First-principles data

a free-standing (011) film of 5 cation layers cut from polar orthorhombic (Pmn21) HfO2, indexed on a 3.4 × 5.1 × 3.8 Å cell, with 1 × (F⁻ added on the positive face and O replaced by F on the negative face) per 43 Å² cell by LDA on r2SCAN+rVV10 geometries (remark: not checked against measurements; includes the effect of the field from its faces' net charge; it may have no barrier to the lower form; rough, as the bare film leaves this phase; only metastable) → energy of reaction of HF with the clean slab to give surface charges and H2O, per charge pair (negative if downhill) -0.855 eV
ZrCp(NMe2)3 adsorbed on Si(110), with one H on each top Si atom, coverage 0.80 per nm², intact by HSE06-D3//r2SCAN+rVV10 (remark: not checked against measurements) → adsorption energy E_ads (negative = exothermic) -0.72 eV
low-density non-crystalline InGaZnO4 (mass density 4.75 g/cm³), In atom (bonded to 5 O at 2.09 to 2.16 Å), defect-free, quenched sample 6 by HSE06 on r2SCAN geometries (remark: such values missed their lab check, which had only other elements; a learned potential made the glass) → ¹¹⁵In NMR quadrupolar coupling parameter C_Q 215 MHz
lone Ru adatom on the W-alloyed Co(0001) surface, with W in 25% of top-layer sites by r2SCAN+rVV10 (remark: this method missed its lab check on metal adatoms; functionals disagree on its spin; the added element's arrangement is assumed) → energy of adsorption from the free atom (negative for stable adsorption) -5.219 eV
gas-phase dissociation SiH3(Me-amd)⁺ (rearranged) → SiH2(Me-amd) + H⁺, Me-amd: N,N'-dimethylacetamidinato by ωB97M-V//ωB97X-D3(BJ) (remark: not checked against measurements) → E_diss at 0 K 10.09 eV
LaF3(0001), ligand transfer F* + TiCl4 → Cl* + TiFCl3, which hands Cl to a top La atom (originally bonded to 9 F), 1.33 nm² cell by r2SCAN+rVV10 → ZPE correction to the adsorption energy before reaction 0.03 eV
dissociative electron attachment to gas-phase GaF2(NH2) forming NH2⁻ and GaF2 by PBE0-D3(BJ)//ωB97X-D3(BJ) (remark: not checked against measurements) → 0 K thermochemical threshold energy 3.04 eV
single Ni atom adsorbed on clean TiN(111) with Ti as the outermost layer by transition-state theory on rev-vdW-DF2 (remark: the same calculation in r2SCAN+rVV10 missed its lab check on barriers; the program warned about an electronic state; only a scale, as the barrier is under 3 kT) → adatom hop rate per path along the easy diffusion direction at 400 °C 1.2e+11 s⁻¹